1. CoAuAs2S2 [P21, no. 4], -3% biaxial strain in the (010) plane: optB88-vdW mean density of states in a window of roughly ±0.4 eV centred on EF 0.487 states/eV per atom
2. Co3PdB2 [Fmm2], no spin: RPBE (remark: doubtful) mean density of states in a window of roughly ±0.4 eV centred on EF 1.281 states/eV per atom
3. HfTi2VSi8 [Pm, no. 6]: WC mean density of states in a window of roughly ±0.4 eV centred on EF 0.416 states/eV per atom
4. Ni6AuCu2Sn3 [P-3m1, no. 164], +2% biaxial strain in the (0001) plane, other dimensions held: PW91 mean density of states in a window of roughly ±0.4 eV centred on EF 0.573 states/eV per atom
5. siderite (FeCO3) [R-3c, no. 167], spins alternating (0001) planes: rVV10 mean density of states in a window of roughly ±0.4 eV centred on EF 0.625 states/eV per atom, largest local magnetic moment (spin contribution) 3.292 μ_B [experiment: FeCO3 (calcite type, R-3c): ordered moment = 5 μB (for Fe, neutron diffraction)]
6. W3TaSe3Te5 [Pm, no. 6]: PBE+D3(BJ) mean density of states in a window of roughly ±0.4 eV centred on EF 0.315 states/eV per atom
7. spinel Cr3O4 [Fd-3m, no. 227], at 8 GPa: DFT-PBE mean density of states in a window of roughly ±0.4 eV centred on EF 0.351 states/eV per atom, DOS spin polarization near EF -94.45 %, largest local magnetic moment (spin contribution) 2.882 μ_B
8. TaRuN2 [P-3m1, no. 164]: r²SCAN+D3(BJ)-ATM+SOC mean density of states in a window of roughly ±0.4 eV centred on EF 0.545 states/eV per atom
9. Co3Ni2Si10 [I4/mmm, no. 139], -2.4% biaxial strain in the (110) plane: DFT (r2SCAN) mean density of states in a window of roughly ±0.4 eV centred on EF 0.200 states/eV per atom
10. NbZrSi2O8 [P-4m2, no. 115]: optB88-vdW (remark: doubtful) mean density of states in a window of roughly ±0.4 eV centred on EF 0.224 states/eV per atom
11. ScRe2 [P63/mmc, no. 194]: DFT-PBE mean density of states in a window of roughly ±0.4 eV centred on EF 0.707 states/eV per atom
12. MgTi4O8 [R-3m, no. 166], -1.6% biaxial strain in the (0001) plane: GFN1-xTB (tight binding) mean density of states in a window of roughly ±0.4 eV centred on EF 0.726 states/eV per atom